{"compound": "titanium tin telluride TiSnTe", "space_group": "P3m1, No. 156", "method": "WC", "calculated Eg [eV]": 0.00}
{"compound": "Al3 B1 Ga2 N6", "space_group": "P3m1, No. 156", "method": "PBE", "ΔEf [eV atom⁻¹]": -0.87}
{"compound": "intermetallic CuCo₇", "space_group": "P4/mmm, No. 123", "method": "LDA", "magnetic moment [μB/atom]": 1.38}
{"compound": "bcc Sb", "method": "PET-MAD-S 1.6 (machine-learned potential)", "B0 [GPa]": 57, "measured": "Sb (R-3m): bulk modulus = 38.3 GPa (298 K)"}
{"compound": "Eu2Cr2MoSi4", "space_group": "P21/c", "method": "PBE+U", "ΔEf [eV atom⁻¹]": -0.20}
{"compound": "rocksalt CaS", "space_group": "Fm-3m, No. 225", "method": "PBE", "a-axis length [Å]": 5.707, "volumetric mass density [g/cc]": 2.577, "average nearest-neighbour interatomic distance [Å]": 2.854, "minimum first-shell distance around Ca [Å]": 2.854, "longest Ca–neighbour distance in the first coordination sphere [Å]": 2.854, "measured": "a = 5.7 Å (rock salt), density = 2.59 g/cm³ (cubic, 298 K)"}
{"compound": "Cd4Zn2S3Se3", "space_group": "P3m1", "method": "LDA", "ΔEf [eV atom⁻¹]": -0.63}
{"compound": "La3AgSiS7", "space_group": "P63", "system": "-0.5% biaxial strain in the (0001) plane", "method": "PBE", "calculated lowest direct band-gap energy E_dir [eV]": 2.107}
{"compound": "scandium indium nitride Sc₂InN₃", "space_group": "P4/mmm, No. 123", "method": "r2SCAN", "cell volume per atom [Å³ per atom]": 11.8}
{"compound": "Pd5CoGeSi2", "space_group": "Amm2", "method": "BLYP", "ΔEf [eV atom⁻¹]": -0.39}
{"compound": "intermetallic HfTaReZn", "space_group": "F-43m, No. 216", "method": "MACE-MPA-0 (machine-learned potential)", "ΔEf [eV atom⁻¹]": -0.17}
{"compound": "gamma-PtBi₂", "system": "-3% biaxial strain in the (0001) plane, other dimensions held", "method": "PBE", "average nearest-neighbour interatomic distance [Å]": 2.811, "minimum first-shell distance around Pt [Å]": 2.780, "longest Pt–neighbour distance in the first coordination sphere [Å]": 2.907}